With HSE06, we obtain for C6CrSi4W (P3m1) (+0.8% biaxial strain in the (0001) plane) a density of states within about 0.4 eV of the Fermi energy of 0.134 states/eV per atom, a spin polarization around the Fermi energy of 19.51 % and a maximum spin magnetic moment on a single atom of 2.378 Bohr magnetons. Calculations on GaNiZr4 (P4/mcc) (at 6 GPa) with v2-sregTM yield a density of states within about 0.4 eV of the Fermi energy of 1.178 states/eV per atom. Calculations on Ni8Zn5HgGe2 (Cmmm) (+2.4% biaxial strain in the (001) plane, other dimensions held) with PBEsol yield a density of states within about 0.4 eV of the Fermi energy of 0.519 states/eV per atom, a ΔE vs. the undeformed cell of 13.91 meV/atom and an average in-plane stress (tensile positive) of 7.379 GPa. Calculations on Hg3MnSe4 (P-43m) (no spin) with PBEsol yield a density of states within about 0.4 eV of the Fermi energy of 0.611 states/eV per atom and an energy referenced to the solution from a ferromagnetic initial guess of 1079 meV per Mn atom. With TM, we obtain for Cu3In4Ni5 (P3m1) a density of states within about 0.4 eV of the Fermi energy of 0.568 states/eV per atom. With HSE06, we obtain for AgCo2Cu (Pmma) (remark: doubtful: the cells may be in different spin or electronic states, so their differences needn't come from the stated change) a density of states within about 0.4 eV of the Fermi energy of 0.276 states/eV per atom, a spin polarization around the Fermi energy of -15.58 % and a maximum spin magnetic moment on a single atom of 2.182 Bohr magnetons. Calculations on AuSb2U (P4/nmm) with r2SCAN+SOC yield a density of states within about 0.4 eV of the Fermi energy of 0.721 states/eV per atom, a maximum spin magnetic moment on a single atom of 2.343 Bohr magnetons and a maximum absolute site-resolved orbital moment m_orb of 1.770 Bohr magnetons. Calculations on BiPbPd6 (Cmmm) (Cmmm order) with PBEsol yield a density of states within about 0.4 eV of the Fermi energy of 0.443 states/eV per atom and a relative energy E_rel (reference: P4/mmm ordering) of 0.540 meV/atom. Calculations on As2BiY3 (P-3m1) (P3m1 order with 17% unlike pairs) with MS-PBEl (remark: doubtful: a label or description may not fit the structure that was computed) yield a density of states within about 0.4 eV of the Fermi energy of 0.157 states/eV per atom. Calculations on CoFePd4Si10 (C2/m) with HSE12s yield a density of states within about 0.4 eV of the Fermi energy of 0.297 states/eV per atom, a spin polarization around the Fermi energy of 13.21 % and a maximum spin magnetic moment on a single atom of 2.785 Bohr magnetons. Calculations on Au3CoNi12 (P4/mmm) with LDA yield a density of states within about 0.4 eV of the Fermi energy of 1.587 states/eV per atom, a spin polarization around the Fermi energy of -53.00 % and a maximum spin magnetic moment on a single atom of 1.734 Bohr magnetons. With PBEsol, we obtain for CoRu5Sn6 (C2/m) (-2.4% biaxial strain in the (001) plane) a density of states within about 0.4 eV of the Fermi energy of 0.962 states/eV per atom, a spin polarization around the Fermi energy of -22.19 %, a maximum spin magnetic moment on a single atom of 1.167 Bohr magnetons, a ΔE vs. the undeformed cell of 11.53 meV/atom and an average in-plane stress (tensile positive) of -4.595 GPa. Calculations on C4Ge4Si6SnTa (Amm2) with HSE06 yield a density of states within about 0.4 eV of the Fermi energy of 0.212 states/eV per atom. With LDA, we obtain for Cd4Se7Sn4Te (Pmm2) (on the lattice of Cd4Zn4Se7Te) a density of states within about 0.4 eV of the Fermi energy of 0.298 states/eV per atom. With PBEsol, we obtain for As2CdGaPd10 (Pmmm) (-1% biaxial strain in the (100) plane) a density of states within about 0.4 eV of the Fermi energy of 0.336 states/eV per atom, a ΔE vs. the undeformed cell of 2.044 meV/atom and an average in-plane stress (tensile positive) of -2.098 GPa. With PBEsol, we obtain for NiPd7 (Fm-3m) (spins ferromagnetic) a density of states within about 0.4 eV of the Fermi energy of 1.618 states/eV per atom, a spin polarization around the Fermi energy of -26.18 % and a maximum spin magnetic moment on a single atom of 0.910 Bohr magnetons.